monoclinic Cs₂PuO₂Cl₄(001) surface [C2/m, monoclinic], 11.8 Å film by HSEsol -> ionization energy 7.67 eV